DFT results

We ran HLE17 on Fe₃Co₄Ge (P4/mmm) (at 8 GPa) and found that its DOS within ~0.2 eV of EF is 0.525 states/eV per atom, its spin polarisation in the vicinity of the Fermi level is -49.89 % and its largest on-site spin moment is 2.971 μB. We ran HISS on MgPt₂In (Cmcm) and found that its DOS within ~0.2 eV of EF is 0.196 states/eV per atom. When Au₂SnSb (R-3m) (+0.75% biaxial strain in the (11-20) plane) is calculated with r2SCAN, the DOS within ~0.2 eV of EF is 0.452 states/eV per atom, the average Fermi velocity is 10.26 10⁵ m/s, the total energy per atom referenced to zero strain is 0.715 meV atom⁻¹ and the half-trace of the in-plane stress tensor (compression negative) is 0.622 GPa. When MnGa2 (P4/mmm) is calculated with HSE06, the DOS within ~0.2 eV of EF is 0.383 states/eV per atom, the spin polarisation in the vicinity of the Fermi level is -9.57 % and the largest on-site spin moment is 3.866 μB. When Heusler ScCu₂In (+2% biaxial strain in the (001) plane) is calculated with PBEsol, the DOS within ~0.2 eV of EF is 0.373 states/eV per atom, the average Fermi velocity is 5.854 10⁵ m/s, the total energy per atom referenced to zero strain is 5.254 meV atom⁻¹ and the half-trace of the in-plane stress tensor (compression negative) is 2.514 GPa. We ran PBEsol on ordered GaP₀.₅Sb₀.₅ (R3m) (-2.4% uniaxial strain along [0001]) and found that its DOS within ~0.2 eV of EF is 0.042 states/eV per atom, its total energy per atom referenced to zero strain is 5.418 meV atom⁻¹ and its longitudinal stress in uniaxial tension (+) or compression (−) is -2.977 GPa. We ran r2SCAN on TiTaNi₂Al₄ (Pmm2) (-3% uniaxial strain along [001], other dimensions held) and found that its DOS within ~0.2 eV of EF is 0.639 states/eV per atom, its total energy per atom referenced to zero strain is 10.79 meV atom⁻¹ and its longitudinal stress in uniaxial tension (+) or compression (−) is -8.417 GPa. We ran r²SCAN+D3(BJ)-ATM on MgLa₂Al₇ (P-4m2) and found that its DOS within ~0.2 eV of EF is 0.505 states/eV per atom. When SrSnC (P4/nmm) is calculated with HSE06, the DOS within ~0.2 eV of EF is 0.192 states/eV per atom, the polycrystalline shear modulus in the Voigt-Reuss-Hill approximation is 36.03 GPa, the E_Hill is 86.23 GPa, the elastic modulus C11 is 90.67 GPa, the elastic modulus C12 is 13.84 GPa and the elastic modulus C13 is 24.95 GPa. When GdCuMnGe2 (I-4m2) is calculated with r2SCAN, the DOS within ~0.2 eV of EF is 0.390 states/eV per atom, the spin polarisation in the vicinity of the Fermi level is -38.94 % and the largest on-site spin moment is 7.183 μB. We ran PBEsol on ZnPt₂In (Pmm2) (+1% biaxial strain in the (010) plane) and found that its DOS within ~0.2 eV of EF is 0.274 states/eV per atom, its average Fermi velocity is 10.24 10⁵ m/s, its total energy per atom referenced to zero strain is 2.394 meV atom⁻¹ and its half-trace of the in-plane stress tensor (compression negative) is 2.258 GPa. We ran LDA+SOC on MgSn (Pm-3m) (on the lattice of InSn) and found that its DOS within ~0.2 eV of EF is 0.520 states/eV per atom. When Ta₃MoAs₄ (C2) is calculated with r²SCAN+SOC, the DOS within ~0.2 eV of EF is 0.442 states/eV per atom. When TiCd₂ (P4/nmm) is calculated with r²SCAN+rVV10 (remark: doubtful), the DOS within ~0.2 eV of EF is 0.589 states/eV per atom. When Al₃Ge (Fm-3m) is calculated with HSE03 (remark: doubtful: the k-mesh, or the interpolation on it, may be too coarse), the DOS within ~0.2 eV of EF is 0.383 states/eV per atom and the average Fermi velocity is 11.55 10⁵ m/s. When BaNiSn₃ (I4mm) (+2% biaxial strain in the (001) plane) is calculated with r²SCAN+SOC, the DOS within ~0.2 eV of EF is 0.396 states/eV per atom, the total energy per atom referenced to zero strain is 7.467 meV atom⁻¹ and the half-trace of the in-plane stress tensor (compression negative) is 2.124 GPa.